First-principles data

Calculations on the rhombohedral potassium bismuthate (01$\bar{1}$2) surface in R$\bar{3}$c, #167 with DFT-r2SCAN yield a work function of 5.41 eV.
Calculations on the (100) surface of Fe2Pd6Cu in Fmmm with DFT-r2SCAN yield a work function of 4.75 eV.
Calculations on the cubic Nb$_{6}$IrSi (312) surface in Pm$\bar{3}$, #200 with DFT-r2SCAN yield a work function of 3.84 eV.
Calculations on the zirconium carbosulfide MAX phase (10$\bar{1}$2) surface with DFT-r2SCAN yield a work function of 3.23 eV.
With r2SCAN+rVV10, we obtain for the orthorhombic W$_{5}$Mo (113) surface in Cmmm, #65 a work function of 4.88 eV.
Calculations on the cubic LiMg$_{2}$Ag (110) surface in Fm$\bar{3}$m, #225 with DFT-r2SCAN yield a work function of 3.93 eV.
With r2SCAN+rVV10, we obtain for the (130) surface of Sr3Bi2O in Cmcm a work function of 3.79 eV.
With DFT-r2SCAN, we obtain for the hexagonal Zr$_{3}$BeB$_{5}$ (20$\bar{2}$1) surface in P$\bar{6}$2m, #189 a work function of 3.76 eV.
With DFT-r2SCAN, we obtain for the rhombohedral LuZrBi$_{2}$ (10$\bar{1}$4) surface in R$\bar{3}$m, #166 a work function of 3.62 eV.
With DFT-r2SCAN, we obtain for the cubic Ni$_{3}$Cu (111) surface in Pm$\bar{3}$m, #221 a work function of 4.95 eV.
Calculations on the orthorhombic Ta$_{2}$NbB$_{2}$ (311) surface in Cmmm, #65 with DFT-r2SCAN yield a work function of 4.01 eV.
With DFT-r2SCAN, we obtain for the hexagonal Mo$_{2}$CrHg$_{3}$B$_{6}$P$_{12}$ (0001) surface in P$\bar{6}$2m, #189 (no spin) a work function of 4.73 eV.
Calculations on the trigonal Zr$_{3}$B$_{3}$N (0001) surface in P$\bar{3}$m1, #164 with DFT-r2SCAN yield a work function of 4.32 eV.
Calculations on the (010) surface of SnGe7B24 in Cm with DFT-r2SCAN yield a work function of 4.75 eV.
With DFT-r2SCAN, we obtain for the (10-10) surface of W2ReC3 in P-62c a work function of 4.93 eV.
With r2SCAN+rVV10, we obtain for the trigonal Au$_{2}$Al$_{3}$ (0001) surface in P$\bar{3}$m1, #164 a work function of 4.43 eV.
With r2SCAN+rVV10, we obtain for the tetragonal TiBi$_{4}$ (100) surface in P4/mcc, #124 a work function of 4.51 eV.
With DFT-r2SCAN, we obtain for the rhombohedral Cu$_{3}$Si$_{2}$ (01$\bar{1}$2) surface in R$\bar{3}$m, #166 a work function of 4.23 eV.
With DFT-PBEsol, we obtain for the tetragonal LiNiPtSb (100) surface in P4/nmm, #129 (no spin) a work function of 4.07 eV.
With DFT-r2SCAN, we obtain for the orthorhombic VMn$_{2}$Co$_{3}$Ge$_{3}$ (100) surface in Pnma, #62 a work function of 3.86 eV.
Calculations on the hexagonal V$_{3}$MoN$_{4}$ (10$\bar{1}$2) surface in P6$_{3}$/mmc, #194 with DFT-r2SCAN yield a work function of 4.28 eV.
With DFT-r2SCAN, we obtain for the rutile-type osmium dioxide (210) surface a work function of 5.65 eV.
Calculations on the (001) surface of BaIr2P2 in I4/mmm with DFT-r2SCAN yield a work function of 1.64 eV.
Calculations on the (10-11) surface of Y2Cu3Zn8Ga6 in R-3m with DFT-PBEsol yield a work function of 4.21 eV.